DFT results

| compound | symmetry | theory | result |
|---|---|---|---|
| BeAlB | F-43m, #216 | r2SCAN | 3p orbital population per Al atom (occupied states) 1.6; band center ε_3p − EF of occupied Al states -6.33 eV; 2p orbital population per B atom (occupied states) 3.1; band center ε_2p − EF of occupied B states -4.15 eV |
| Rb3CaV2O8 | C2/m, #12 | r2SCAN | mean atomic volume 17.2 A^3/atom |
| Ba2CaAs2 | P21/c, #14 | r2SCAN+rVV10 shifted to the HSE06 gap | theoretical excess of the optical onset over the energy gap 0.10 eV; lowest photon energy with direct absorption coefficient α_dir ≥ 10 μm⁻¹ 2.39 eV; α at 589 nm (direct transitions only) 0.00 per μm; photovoltaic efficiency limit of a 0.5 μm film from direct optical transitions 18.0 % |
| CrSnIrO6 | P42nm | r2SCAN+U | mean Bader charge on chromium atoms 1.97 e; mean Bader charge on tin atoms 2.60 e; mean Bader charge on iridium atoms 2.07 e; mean Bader charge on oxygen atoms -1.11 e |
| Ba4PtGa4 | P42/nmc, #137 | r2SCAN | density of states at the Fermi level 0.24 per eV per atom |
| La2Co2Ge | C2/c, #15 | r2SCAN | largest on-site spin moment (sphere-integrated) 1.28 μB; average spin splitting within 1 eV below the valence band maximum 0.073 eV; mean spin-splitting energy over the first 1 eV of the unoccupied bands 0.10 eV; highest degree of spin polarisation of an electric current 16 %; energy by which the best altermagnetic configuration is favored over the best non-altermagnetic one 0.5 meV per magnetic atom |
| AlTa(PO4)2(SO4) | Cc, #9 | r2SCAN | electron effective mass me* along the c direction 2.4 m₀; electron effective mass along b 3.4 m₀ |
| Ca3Cu4Zn4 | Immm | r2SCAN | mean Bader charge on calcium atoms 1.40 e; mean Bader charge on copper atoms -0.72 e; mean Bader charge on zinc atoms -0.32 e |